Simulation summary

When the (11-20) α-CoNaO$_{2}$ surface (4.4 Å thick film) is calculated with revPBE, the WF is 3.06 eV.

We ran DFT-r2SCAN on a vanadium substitutional on molybdenum (site 2 of 2) in delta-MoN in #186 (substitution level 1/16) and found that its substitution energy is -1.34 eV.

We ran PBE+D3(BJ) on a neutral missing molybdenum atom in MoWS$_{2}$Se$_{2}$ in #156 (cell size N$_{atoms}$ = 24) (remark: doubtful: the moment doesn't fit the electron count, so bands are partly filled on this k-mesh) and found that its total spin moment per cell is 1.144 Bohr magnetons and its largest single-site spin moment (m$_{max}$) is 0.161 Bohr magnetons.

When a sheet of Sn$_{3}$SiGeC$_{3}$ in #156 (thickness of 2 layers) is calculated with rev-vdW-DF2 (remark: doubtful), the WF is 4.24 eV.